Computed values

We ran transition-state theory on optB88-vdW//r2SCAN+rVV10 on the reaction O-H* + HfI4 → O-HfI3* + HI at a full inhibitor layer of (dimethylamino)trimethylsilane (bound by SiMe3(NMe2) + H* → SiC3H9* + C2H7N; 2.8 per nm²), less one molecule per cell, on amorphous SiO$_{2}$ with 4.1 OH per 100 Å² of surface (A = 1.45 nm², P = 10 Pa) (remark: not checked against measurements; one patch of a glass that a learned potential made; the slab has a lower form; with estimated vibrations) and found that its Arrhenius activation energy of the reaction from the adsorbed state (250 °C) is 0.62 eV, its log10 of the rate constant of the reaction from the adsorbed state in s⁻¹ (250 °C) is 7.2, its log10 of the reverse rate constant in s⁻¹ (250 °C) is 8.6, its Arrhenius activation energy of desorption of the gaseous product (250 °C) is 0.32 eV, its log10 of the rate constant of desorption of the gaseous product in s⁻¹ (250 °C) is 12.1 and its log10 of the reaction probability per collision (250 °C) is -2.8.